La5As4Se (Immm, #71) by r2SCAN+rVV10 => small-sphere absorption in water over the 400–700 nm range 9.9 μm²/μm³, small-sphere absorption in water over the 700–1350 nm range 2.8 μm²/μm³
V2PdGa (P4/mmm) by r²SCAN => small-sphere absorption in water over the 400–700 nm range 11 μm²/μm³, small-sphere absorption in water over the 700–1350 nm range 6.0 μm²/μm³
Mg12In3Bi (P4/mmm) by r²SCAN => small-sphere absorption in water over the 400–700 nm range 8.5 μm²/μm³, small-sphere absorption in water over the 700–1350 nm range 2.5 μm²/μm³
Ba2PtAs2 (C2/m, #12) by r2SCAN+rVV10 => small-sphere absorption in water over the 400–700 nm range 16 μm²/μm³, small-sphere absorption in water over the 700–1350 nm range 6.5 μm²/μm³